We ran LAK on r2SCAN geometries on Si3Ge (P-4m2) with Sn on 0.521% of the Si sites (1.9×10²⁰ cm⁻³) (ordered alloy, periodic array of neutral dopants, site beside 2 Si and 2 Ge, at the undoped r2SCAN lattice, site symmetry mm2, no spin-orbit coupling) (remark: the same calculation in HSE06 missed its lab check; another form is close in energy, and other methods may prefer it) and found that its theoretical dopant-induced band-gap change ΔEg between host-derived band edges is -0.011 eV.

When As in an interstitial position (As(i)) in 4H-silicon carbide (4H, q=0, 1 unpaired electron(s), defect concentration 1e20 /cm³, 300 K, SMRTA) is calculated with r2SCAN + T-matrix and Boltzmann transport (remark: this method missed its lab check; leaves out scattering by the defect's spin or reorientation), the frequency below which phonons carry 50% of the heat is 2.3 THz and the phonon mean free path ℓ at which the normalised accumulated κ is 50% is 1800 nm.